compound; space group; method; formation energy [eV/atom]
LiSr2Sn3; Pmmn, No. 59; r²SCAN+rVV10; -0.7